DFT results

bare (0001)-oriented ruthenium surface, surface Ru atom (bonded to H and 9 Ru, and to Si of the adsorbate; 0.1 Å above the adsorbate-free surface's top heavy atom) beside reacted SiHCl3 (split into Cl2Si (on Ru), H (on Ru) and Cl (on Ru)), adsorption density 0.99 nm⁻²; r2SCAN ΔSCF on r2SCAN+rVV10 geometries (remark: its lab check passed, but had no case like this; other products may be lower); Fermi-referenced Ru 3d5/2 XPS binding energy calibrated to a single measured peak 279.65 eV; ΔE$_{B}$(Ru 3d5/2) relative to the substrate line -0.35 eV; Ru 3d5/2 XPS shift due to initial-state effects, measured from the substrate's own peak -0.38 eV; final-state (screening) contribution to the Ru 3d5/2 binding energy shift from the substrate line 0.03 eV